With PET-MAD-S 1.6 (machine-learned potential), we obtain for AuCuSn₂ (P-3m1) an elastic constant C44 of 31.01 GPa.
With PET-OMat-S (machine-learned potential), we obtain for Co₂Rh₂Ru (I4/mmm) an elastic constant C44 of 166.3 GPa.
Calculations on Br₂CsLi (P4/nmm) with DFT-PBE yield an elastic constant C44 of 4.03 GPa and a VRH Poisson's ratio of 0.335.
With DFT-PBE, we obtain for CdHg₄S₅ (I-4m2) (remark: doubtful) an elastic constant C44 of 23.86 GPa, a VRH Poisson's ratio of 0.362, a speed of sound (longitudinal, polycrystalline) of 3.281 km/s, a polycrystalline transverse sound velocity of 1.526 km/s and a θD from elastic constants of 170.9 K.
With PET-OMat-S (machine-learned potential), we obtain for Co2NiCu2 (P3m1) an elastic constant C44 of 52.91 GPa.
With SevenNet-0 (machine-learned potential), we obtain for Co₂FeMn (P4mm) an elastic constant C44 of 167.3 GPa, a VRH Poisson's ratio of 0.380, a speed of sound (longitudinal, polycrystalline) of 7.550 km/s, a polycrystalline transverse sound velocity of 3.325 km/s and a θD from elastic constants of 511.7 K.
Calculations on Cs₃O₈Ta (I-42m) with DFT (r2SCAN) yield an elastic constant C44 of 8.69 GPa, a VRH Poisson's ratio of 0.324, a speed of sound (longitudinal, polycrystalline) of 3.028 km/s, a polycrystalline transverse sound velocity of 1.544 km/s and a θD from elastic constants of 192.7 K.
Calculations on CGe₂Si₂Sn (P3m1) with PET-OMat-S (machine-learned potential) yield an elastic constant C44 of 45.60 GPa, a VRH Poisson's ratio of 0.230, an empirically estimated Vickers hardness of 8.022 GPa, a speed of sound (longitudinal, polycrystalline) of 5.734 km/s, a polycrystalline transverse sound velocity of 3.397 km/s and a θD from elastic constants of 412.9 K.
Calculations on Al₂InO₆Sc (R3) with DFT-PBEsol yield an elastic constant C44 of 92.91 GPa, a frequency of the highest optical mode at Γ in the computed cell of 678.3 cm⁻¹, a ΔH_mix relative to ScAl₃O₆ (R3) and ScIn₃O₆ (R3) of 46.40 meV/atom, a VRH Poisson's ratio of 0.294, a speed of sound (longitudinal, polycrystalline) of 8.206 km/s and a polycrystalline transverse sound velocity of 4.433 km/s.
With PET-OMAD-S (machine-learned potential), we obtain for Bi₃Pd₂Pt (R-3c) an elastic constant C44 of 36.83 GPa, a VRH Poisson's ratio of 0.375, a speed of sound (longitudinal, polycrystalline) of 3.288 km/s, a polycrystalline transverse sound velocity of 1.470 km/s and a θD from elastic constants of 175.5 K.
Calculations on AlCo₂Pb₂ (P-3m1) with SevenNet-l3i5 (machine-learned potential) yield an elastic constant C44 of 17.23 GPa.
Calculations on AuAlGa (F-43m) with DFT-PBEsol yield an elastic constant C44 of 40.24 GPa, a VRH Poisson's ratio of 0.375, a speed of sound (longitudinal, polycrystalline) of 4.023 km/s, a polycrystalline transverse sound velocity of 1.800 km/s and a θD from elastic constants of 230.0 K.